1. CdAsCl (P21/m): r2SCAN+rVV10 nearest neighbours (As–As) 2.49 Å, nearest neighbours (Cd–Cl) 2.55 Å
2. tetragonal Ni2ZnGa (P4/mmm): r2SCAN nearest neighbours (Ni–Ga) 2.48 Å, nearest neighbours (Ni–Zn) 2.48 Å
3. orthorhombic AcMgON (Pca21): r2SCAN nearest neighbours (Mg–O) 1.97 Å, nearest neighbours (Mg–N) 2.14 Å, nearest neighbours (Ac–O) 2.53 Å
4. UTcC2 (Pnma): r2SCAN nearest neighbours (Tc–C) 2.11 Å, nearest neighbours (U–C) 2.38 Å
5. orthorhombic RbAgBrCl (Cmcm): r2SCAN+rVV10 nearest neighbours (Ag–Cl) 2.57 Å, nearest neighbours (Ag–Br) 2.81 Å, nearest neighbours (Rb–Cl) 3.38 Å
6. tetragonal NiCuZn2 (P4/mmm): r2SCAN nearest neighbours (Ni–Zn) 2.49 Å, nearest neighbours (Cu–Zn) 2.58 Å
7. trigonal TlCeCoF6 (P-31c): r2SCAN+U nearest neighbours (Co–F) 2.06 Å, nearest neighbours (Ce–F) 2.32 Å, nearest neighbours (Tl–F) 2.78 Å
8. monoclinic PtIr2(NH3)10Cl10 (C2/m): r2SCAN+rVV10 nearest neighbours (N–H) 1.02 Å, nearest neighbours (Ir–N) 2.07 Å, nearest neighbours (H–Cl) 2.16 Å, nearest neighbours (Pt–Cl) 2.32 Å, nearest neighbours (Ir–Cl) 2.37 Å
9. tetragonal Nb14VMo (P4/mmm): r2SCAN nearest neighbours (Nb–Mo) 2.82 Å, nearest neighbours (Nb–Nb) 2.82 Å, nearest neighbours (Nb–V) 2.83 Å
10. monoclinic Fr2Li3At5 (C2/m): r2SCAN+rVV10 nearest neighbours (Li–At) 2.81 Å, nearest neighbours (Fr–At) 3.92 Å
11. trigonal Ta3PoI7 (P3m1): r2SCAN+rVV10 nearest neighbours (Ta–I) 2.74 Å, nearest neighbours (Ta–Po) 2.80 Å
12. Na2Cd3Si3O10 (C2/c): r2SCAN nearest neighbours (Si–O) 1.61 Å, nearest neighbours (Cd–O) 2.22 Å, nearest neighbours (Na–O) 2.32 Å
13. trigonal Ca6IrPt (P-31c): r2SCAN nearest neighbours (Ca–Ir) 2.78 Å, nearest neighbours (Ca–Pt) 2.84 Å
14. tetragonal Zr2CuAl (P4/mmm): r2SCAN nearest neighbours (Zr–Cu) 2.83 Å, nearest neighbours (Zr–Al) 2.97 Å
15. orthorhombic Ti5As2S (Pbam): r2SCAN nearest neighbours (Ti–S) 2.31 Å, nearest neighbours (Ti–As) 2.58 Å
16. hexagonal Zr6FeGe2 (P-62m): r2SCAN nearest neighbours (Zr–Fe) 2.62 Å, nearest neighbours (Zr–Ge) 2.87 Å
17. C26H28Cl2CuN4O8 (P-1): r2SCAN+rVV10 nearest neighbours (H–O) 1.02 Å, nearest neighbours (H–C) 1.08 Å, nearest neighbours (C–O) 1.22 Å, nearest neighbours (N–C) 1.33 Å, nearest neighbours (Cu–O) 1.96 Å, nearest neighbours (Cu–Cl) 2.28 Å
18. orthorhombic Mg2PdZn (Cmcm): r2SCAN nearest neighbours (Zn–Zn) 2.48 Å, nearest neighbours (Pd–Zn) 2.56 Å, nearest neighbours (Mg–Pd) 2.66 Å
19. TiTaRhIr (I-4m2): r2SCAN nearest neighbours (Ta–Rh) 2.74 Å, nearest neighbours (Ti–Ir) 2.74 Å, nearest neighbours (Ti–Rh) 2.74 Å
20. tetragonal Ca2Pd3AuSb4 (P-4m2): r2SCAN nearest neighbours (Pd–Sb) 2.59 Å, nearest neighbours (Au–Sb) 2.74 Å, nearest neighbours (Ca–Sb) 3.41 Å
21. orthorhombic Mg2CuIn3 (Cmcm): r2SCAN nearest neighbours (Cu–In) 2.78 Å, nearest neighbours (Mg–Cu) 2.87 Å
22. monoclinic MnPaTeS2 (P21/m): r2SCAN nearest neighbours (Mn–S) 2.49 Å, nearest neighbours (Pa–S) 2.78 Å, nearest neighbours (Mn–Te) 2.85 Å
23. monoclinic Sr2GeSbAs (P21/m): r2SCAN+rVV10 nearest neighbours (Ge–As) 2.41 Å, nearest neighbours (Ge–Sb) 2.78 Å, nearest neighbours (Sr–As) 2.97 Å
24. SrPt2Zn2 (I4/mmm): r2SCAN nearest neighbours (Pt–Zn) 2.53 Å, nearest neighbours (Sr–Zn) 3.29 Å
25. PdCu4Al2 (I4/mmm): r2SCAN nearest neighbours (Cu–Cu) 2.49 Å, nearest neighbours (Cu–Al) 2.53 Å, nearest neighbours (Pd–Al) 2.63 Å
26. CaY2Cu2AgIn3 (Amm2): r2SCAN nearest neighbours (Cu–In) 2.79 Å, nearest neighbours (Ag–In) 2.84 Å, nearest neighbours (Y–Cu) 3.00 Å, nearest neighbours (Ca–Cu) 3.07 Å
27. orthorhombic RuPd3As2 (Ibam): r2SCAN nearest neighbours (Pd–As) 2.40 Å, nearest neighbours (Ru–As) 2.40 Å
28. orthorhombic Pr2USe5 (Pnma): r2SCAN+rVV10 nearest neighbours (U–Se) 2.79 Å, nearest neighbours (Pr–Se) 3.04 Å
29. tetragonal WAlP (I4mm): r2SCAN nearest neighbours (W–P) 2.52 Å, nearest neighbours (W–Al) 2.60 Å
30. La2Rh2Sn (P4/mbm): r2SCAN nearest neighbours (La–Rh) 2.86 Å, nearest neighbours (Rh–Sn) 2.96 Å
31. monoclinic CrV5O12 (C2): r2SCAN+U nearest neighbours (V–O) 1.68 Å, nearest neighbours (Cr–O) 1.97 Å
32. cubic RhZn3Ga (P213): r2SCAN nearest neighbours (Rh–Ga) 2.47 Å, nearest neighbours (Rh–Zn) 2.62 Å